Calculated properties

| crystal | symmetry | case | functional | result |
|---|---|---|---|---|
| zinc-blende AlP | F-43m | -1.6% biaxial strain in the (111) plane | PBEsol | strain-induced change in total energy 6.286 meV/atom; average in-plane stress (tensile positive) -3.123 GPa |
| β-tungsten | - | ε_biax = +2.4% in the (110) plane | EAM (force field) | strain-induced change in total energy 18.35 meV/atom; average in-plane stress (tensile positive) 8.309 GPa |
| CsCuSe | Cmcm | +2.4% uniaxial deformation along [100] | r2SCAN+D4 | strain-induced change in total energy 1.113 meV/atom; uniaxial stress σ (positive in tension) 0.416 GPa |
| Cu3Au-type PtCu3 | - | ε_biax = +1.2% in the (001) plane | SevenNet-0 (machine-learned potential) | strain-induced change in total energy 1.672 meV/atom; average in-plane stress (tensile positive) 1.674 GPa |